DFT results

(111)-oriented polar orthorhombic Hf0.5Zr0.5O2 (space group Pca2_1) between short-circuited (0001)-oriented ruthenium electrodes, 6 cation planes thick, ordered alloy, hcp Ru strained to fit the film, abrupt single-domain model, polarization counted from cubic fluorite, with 1/2 O removed and 1/2 N added for each outermost cation at its top interface, polarized away from the top interface
functional: TASK on r2SCAN+rVV10 geometries
remark: not checked against measurements
out-of-plane electric field in the film (negative if it opposes the polarization): 2.8 MV/cm

(001)-oriented polar orthorhombic Hf0.5Zr0.5O2 (space group Pca2_1) between short-circuited (110)-oriented tungsten electrodes, 8 cation planes thick, ordered alloy, bcc W strained to fit the film, abrupt single-domain model, polarization counted from cubic fluorite, with 1 O added for each outermost cation at its top interface, polarized away from the top interface
functional: LDA on r2SCAN+rVV10 geometries
remark: not checked against measurements
out-of-plane electric field in the film (negative if it opposes the polarization): -1.1 MV/cm

(001)-oriented polar orthorhombic HfO2 (space group Pca2_1) between short-circuited (110)-oriented molybdenum electrodes, single-domain ferroelectric 6 cation planes thick, misfit taken up by straining bcc Mo, abrupt interfaces, taking P = 0 for cubic fluorite
functional: r2SCAN+rVV10
remark: not checked against measurements; the film is so thin that its interfaces distort its middle
out-of-plane electric field in the film (negative if it opposes the polarization): 1.6 MV/cm

a shorted capacitor of wurtzite Al0.75Sc0.25N (0001) between Si-ended NiSi2(111) electrodes, 8 cation planes thick, ordered alloy with zigzag chains of the rarer cation, fluorite-type NiSi2 strained to fit the film, abrupt single-domain model
functional: PBEsol on r2SCAN+rVV10 geometries
remark: not checked against measurements
out-of-plane electric field in the film (negative if it opposes the polarization): -0.6 MV/cm

a shorted capacitor of tetragonal (P4mm) BaTiO3 (001) between Ru-ended RuAl(001) electrodes, 17 cation planes thick, ending in BaO, CsCl-type RuAl strained to fit the film, abrupt single-domain model
functional: TASK on r2SCAN+rVV10 geometries
remark: not checked against measurements; the electrode is strained by up to 5.9%; carriers spilled into the film in r2SCAN+rVV10, so barriers and fields reflect a pinned band edge, not the interface
out-of-plane electric field in the film (negative if it opposes the polarization): -0.7 MV/cm

short-circuited CoSi2(001)/HfO2(001)/CoSi2(001) capacitor with a ferroelectric Pca2_1 film and Si-terminated electrodes, single-domain film of 8 cation layers, abrupt interfaces, fluorite CoSi2 coherently strained to the film, cubic fluorite as the polarization reference
functional: r2SCAN+rVV10
remark: not checked against measurements; the electrode is strained by up to 5.6%
out-of-plane electric field in the film (negative if it opposes the polarization): -0.6 MV/cm

short-circuited NiSi2(111)/HfO2(111)/NiSi2(111) capacitor with a ferroelectric Pca2_1 film and Si-terminated electrodes, single-domain film of 6 cation layers, abrupt interfaces, fluorite NiSi2 coherently strained to the film, cubic fluorite as the polarization reference
functional: r2SCAN+rVV10
remark: not checked against measurements; the electrode is strained by up to 6.5%
out-of-plane electric field in the film (negative if it opposes the polarization): 3.3 MV/cm

short-circuited Pt/PbTiO3/Pt heterostructure (tetragonal P4mm film, all layers (001)-oriented), 17 cation planes thick, ending in TiO2, fcc Pt strained to fit the film, abrupt single-domain model, with Zr in place of all the outermost cations at its top interface, polarized toward the top interface
functional: r2SCAN+rVV10
remark: not checked against measurements; a band edge is near the Fermi level in r2SCAN+rVV10, so carriers may spill into the film
out-of-plane electric field in the film (negative if it opposes the polarization): 2.2 MV/cm

Pt(111)/wz-Al0.67Sc0.33N(0001)/Pt(111) heterostructure under short-circuit conditions, 8 cation planes thick, ordered alloy with zigzag chains of the rarer cation, at +2% biaxial strain, fcc Pt strained to fit the film, abrupt single-domain model
functional: TASK on r2SCAN+rVV10 geometries
remark: not checked against measurements
out-of-plane electric field in the film (negative if it opposes the polarization): 0.7 MV/cm

wurtzite Zn0.67Mg0.33O(0001) film sandwiched between N-terminated TaN(111) electrodes under short-circuit conditions, idealized single-domain stack with sharp interfaces, film of 8 cation planes with minority cations ordered in zigzag chains, its in-plane lattice imposed on TaN (NaCl prototype)
functional: PBEsol on r2SCAN+rVV10 geometries
remark: not checked against measurements; an electrode reconstructed; sensitive to the k-mesh; carriers spilled into the film in r2SCAN+rVV10, so barriers and fields reflect a pinned band edge, not the interface
out-of-plane electric field in the film (negative if it opposes the polarization): 2.6 MV/cm

Al(111)/wz-Al0.67Sc0.33N(0001)/Al(111) heterostructure under short-circuit conditions, 8 cation planes thick, ordered alloy with zigzag chains of the rarer cation, fcc Al strained to fit the film, abrupt single-domain model, with 1 N removed and 1 O added for each outermost cation at its top interface, polarized away from the top interface
functional: PBEsol on r2SCAN+rVV10 geometries
remark: not checked against measurements
out-of-plane electric field in the film (negative if it opposes the polarization): 2.6 MV/cm

wurtzite Al0.67Sc0.33N(0001) film sandwiched between Ti-terminated TiN(111) electrodes under short-circuit conditions, 8 cation planes thick, ordered alloy with zigzag chains of the rarer cation, rock-salt TiN strained to fit the film, abrupt single-domain model, with 1 N added for each outermost cation at its top interface, polarized away from the top interface
functional: TASK on r2SCAN+rVV10 geometries
remark: not checked against measurements; the electrode is strained by up to 5.6%; an electrode reconstructed
out-of-plane electric field in the film (negative if it opposes the polarization): -2.9 MV/cm

Pt(111)/wz-ZnO(0001)/Pt(111) heterostructure under short-circuit conditions, tFE = 8 cation layers, Pt (FCC) strained to match the FE, single domain, abrupt metal/FE interfaces
functional: self-consistent HSE06 on r2SCAN+rVV10 geometries
remark: not checked against measurements; carriers spilled into the film in r2SCAN+rVV10, so barriers and fields reflect a pinned band edge, not the interface; a hybrid is unreliable in the metal
out-of-plane electric field in the film (negative if it opposes the polarization): 4.1 MV/cm

SrRuO3/t-PbTiO3 (P4mm)/SrRuO3 (001) junction with SrO-terminated electrodes at zero bias (short circuit), 17 cation planes thick, ending in TiO2, cubic perovskite SrRuO3 strained to fit the film, abrupt single-domain model, with Sn in place of all the outermost cations at its top interface, polarized toward the top interface
functional: LDA on r2SCAN+rVV10 geometries
remark: not checked against measurements; sensitive to spin; a band edge is near the Fermi level in r2SCAN+rVV10, so carriers may spill into the film
out-of-plane electric field in the film (negative if it opposes the polarization): -3.6 MV/cm

Au(111)/wz-AlN(0001)/Au(111) heterostructure under short-circuit conditions, tFE = 8 cation layers, Au (FCC) strained to match the FE, single domain, abrupt metal/FE interfaces
functional: self-consistent HSE06 on r2SCAN+rVV10 geometries
remark: not checked against measurements; the electrode is strained by up to 6.6%; a hybrid is unreliable in the metal
out-of-plane electric field in the film (negative if it opposes the polarization): -8.2 MV/cm

a shorted capacitor of polar (Pca21) Hf0.5Zr0.5O2 (001) between C-ended TaC(111) electrodes, 8 cation planes thick, ordered alloy, rock-salt TaC strained to fit the film, single domain, polarization counted from cubic fluorite
functional: LDA on r2SCAN+rVV10 geometries
remark: not checked against measurements; an electrode reconstructed; an interface reacted
out-of-plane electric field in the film (negative if it opposes the polarization): 1.0 MV/cm

ferroelectric Pca2_1 HfO2(001) film sandwiched between Nb-terminated NbN(111) electrodes under short-circuit conditions, 8-cation-layer film, NaCl-type NbN coherently strained to it, single domain, atomically abrupt interfaces, cubic fluorite as the polarization reference
functional: TASK on r2SCAN+rVV10 geometries
remark: not checked against measurements
out-of-plane electric field in the film (negative if it opposes the polarization): 4.0 MV/cm

ferroelectric Pca2_1 Hf0.5Zr0.5O2(001) film sandwiched between Ti-terminated TiN(111) electrodes under short-circuit conditions, thickness: 10 cation planes, alloy: ordered, electrodes: TiN (B1) strained to the film, model: abrupt single-domain, P reference: cubic fluorite
functional: RPBE on r2SCAN+rVV10 geometries
remark: not checked against measurements; the film became distorted at an interface
out-of-plane electric field in the film (negative if it opposes the polarization): -1.4 MV/cm

TiN(001)/P4mm-PbTiO3(001)/TiN(001) capacitor under short-circuit boundary conditions, 17 cation planes thick, ending in TiO2, rock-salt TiN strained to fit the film, abrupt single-domain model
functional: TASK on r2SCAN+rVV10 geometries
remark: not checked against measurements; the electrode is strained by up to 8.1%; sensitive to the k-mesh; carriers spilled into the film in r2SCAN+rVV10, so barriers and fields reflect a pinned band edge, not the interface
out-of-plane electric field in the film (negative if it opposes the polarization): -1.1 MV/cm

a shorted capacitor of polar (Pca21) Hf0.5Zr0.5O2 (001) between Si-ended MoSi2(001) electrodes, 8 cation planes thick, ordered alloy, tetragonal MoSi2 strained to fit the film, abrupt single-domain model, polarization counted from cubic fluorite
functional: TASK on r2SCAN+rVV10 geometries
remark: not checked against measurements
out-of-plane electric field in the film (negative if it opposes the polarization): 4.5 MV/cm

short-circuited Ag/KNbO3/Ag heterostructure (tetragonal P4mm film, all layers (001)-oriented), 16 cation planes thick, ending in NbO2 below and KO above, fcc Ag strained to fit the film, abrupt single-domain model, polarized toward the top interface
functional: TASK on r2SCAN+rVV10 geometries
remark: not checked against measurements; sensitive to the k-mesh; carriers spilled into the film in r2SCAN+rVV10, so barriers and fields reflect a pinned band edge, not the interface
out-of-plane electric field in the film (negative if it opposes the polarization): 4.5 MV/cm

SrNbO3/t-KNbO3 (P4mm)/SrNbO3 (001) junction with SrO-terminated electrodes at zero bias (short circuit), tFE = 17 cation layers, NbO2-terminated, cubic perovskite SrNbO3 strained to the FE lattice, sharp interfaces, single domain
functional: PBEsol on r2SCAN+rVV10 geometries
remark: not checked against measurements; sensitive to the k-mesh; carriers spilled into the film in r2SCAN+rVV10, so barriers and fields reflect a pinned band edge, not the interface; rough, as the potential in the film isn't linear
out-of-plane electric field in the film (negative if it opposes the polarization): 0.3 MV/cm

short-circuited CoSi2(001)/ZrO2(001)/CoSi2(001) capacitor with a ferroelectric Pca2_1 film and Co-terminated electrodes, single-domain film of 8 cation layers, abrupt interfaces, fluorite CoSi2 coherently strained to the film, cubic fluorite as the polarization reference
functional: PBEsol on r2SCAN+rVV10 geometries
remark: not checked against measurements
out-of-plane electric field in the film (negative if it opposes the polarization): 5.7 MV/cm

a shorted capacitor of tetragonal (P4mm) KNbO3 (001) between SrO-ended SrMoO3(001) electrodes, 17 cation planes thick, ending in NbO2, cubic perovskite SrMoO3 strained to fit the film, abrupt single-domain model
functional: r2SCAN+rVV10
remark: not checked against measurements; sensitive to the k-mesh; carriers spilled into the film in r2SCAN+rVV10, so barriers and fields reflect a pinned band edge, not the interface; rough, as the potential in the film isn't linear
out-of-plane electric field in the film (negative if it opposes the polarization): 0.0 MV/cm

(001)-oriented polar orthorhombic Hf0.5Zr0.5O2 (space group Pca2_1) between short-circuited (110)-oriented iridium electrodes, monodomain ordered-alloy ferroelectric 8 cation layers thick, fcc Ir constrained to its in-plane lattice, abrupt interfaces, polarization with respect to Fm-3m fluorite
functional: TASK on r2SCAN+rVV10 geometries
remark: not checked against measurements
out-of-plane electric field in the film (negative if it opposes the polarization): 0.7 MV/cm

shorted capacitor of polar (Pca21) Hf0.5Zr0.5O2 (001) on W(110) and under Mo(110), 8 cation planes thick, ordered alloy, bcc W and bcc Mo strained to fit the film, abrupt single-domain model, polarization counted from cubic fluorite, polarized toward the top interface
functional: r2SCAN+rVV10
remark: not checked against measurements
out-of-plane electric field in the film (negative if it opposes the polarization): -0.7 MV/cm

MFM capacitor at 0 V (ferroelectric: Pca21 Hf0.5Zr0.5O2 (111), both electrodes: Pd (111)), monodomain ordered-alloy ferroelectric 6 cation layers thick, fcc Pd constrained to its in-plane lattice, abrupt interfaces, polarization with respect to Fm-3m fluorite
functional: r2SCAN+rVV10
remark: not checked against measurements
out-of-plane electric field in the film (negative if it opposes the polarization): -1.2 MV/cm

ferroelectric Pca2_1 Hf0.5Zr0.5O2(001) film sandwiched between N-terminated WN(0001) electrodes under short-circuit conditions, thickness = 8 cation planes, ordered alloy configuration, misfit strain applied to the NiAs-type WN electrodes, abrupt interfaces and a single domain assumed, polarization w.r.t. nonpolar cubic fluorite
functional: r2SCAN+rVV10
remark: not checked against measurements; the electrode is strained by up to 7.2%; the relaxation didn't fully converge; an electrode reconstructed
out-of-plane electric field in the film (negative if it opposes the polarization): 8.5 MV/cm

a shorted capacitor of polar (Pca21) Hf0.5Zr0.5O2 (001) between Mo(110) electrodes, 8 cation planes thick, ordered alloy, bcc Mo strained to fit the film, abrupt single-domain model, polarization counted from cubic fluorite, with 1/2 O removed for each outermost cation at its top interface, polarized away from the top interface
functional: PBEsol on r2SCAN+rVV10 geometries
remark: not checked against measurements
out-of-plane electric field in the film (negative if it opposes the polarization): -0.2 MV/cm

wurtzite AlN(0001) film sandwiched between Al-terminated CoAl(001) electrodes under short-circuit conditions, 8-cation-plane slab, CoAl in the CsCl structure epitaxially strained to the slab, atomically abrupt contacts, no domain walls
functional: LDA on r2SCAN+rVV10 geometries
remark: not checked against measurements
out-of-plane electric field in the film (negative if it opposes the polarization): 5.9 MV/cm

short-circuited Au/BaTiO3/Au heterostructure (tetragonal P4mm film, all layers (001)-oriented), 16 cation-containing layers, TiO2/BaO lower/upper terminations, face-centred cubic Au strained into registry with the film, atomically abrupt, monodomain, after spontaneous down-to-up polarization reversal
functional: r2SCAN+rVV10
remark: not checked against measurements; sensitive to the k-mesh; a band edge is near the Fermi level in r2SCAN+rVV10, so carriers may spill into the film
out-of-plane electric field in the film (negative if it opposes the polarization): 0.6 MV/cm

FE KNbO3 (tetragonal, P4mm, (001) orientation) between the Ir-terminated faces of two IrAl(001) electrodes shorted together, 17 cation planes with NbO2 outermost, IrAl (structure type CsCl) strained to the film's in-plane cell, sharp-interface monodomain model
functional: RPBE on r2SCAN+rVV10 geometries
remark: not checked against measurements; the electrode is strained by up to 6.1%; sensitive to the k-mesh; carriers spilled into the film in r2SCAN+rVV10, so barriers and fields reflect a pinned band edge, not the interface
out-of-plane electric field in the film (negative if it opposes the polarization): -1.8 MV/cm